| Compound | System | Functional | Remark | Result |
|---|---|---|---|---|
| thermal ALD growth of Mo on the Mo(110) surface by alternating Mo(η6-C6H5Et)2 and H2O2 pulses | doses: 10 Pa for 2 s then 100 Pa for 10 s, with 5 s purges, PhEt: ethylbenzene | a mean-field microkinetic model on r2SCAN+rVV10//rev-vdW-DF2 (worse than guessing on published processes) | this model missed its lab check; the model has no sink for the precursor's carbon, so any that stays limits growth; saturation is unsure, as dense layers rebuild the surface; no growth of Mo, with solid MoO2 favoured; that may be false, as this functional puts deposition too far uphill; not yet steady | net GPC (Mo, 100 °C) 0.00 atoms/nm² |
| thermal ALD of MoSi2 on Si-terminated tetragonal MoSi2(112) using MoO2Cl2, Si2Cl6 and H2 in sequence | doses: 10 Pa for 2 s then 100 Pa for 10 s then 100 Pa for 10 s, with 5 s purges | a mean-field microkinetic model on RPBE//rev-vdW-DF2 (worse than guessing on published processes) | this model missed its lab check; some by-products' volatility is assumed; saturation is unsure, as dense layers rebuild the surface; no growth of MoSi2, with solid SiO2 favoured; that may be false, as this functional puts deposition too far uphill | net GPC (Mo, 300 °C) 0.00 atoms/nm²; net GPC (Si, 300 °C) 0.00 atoms/nm² |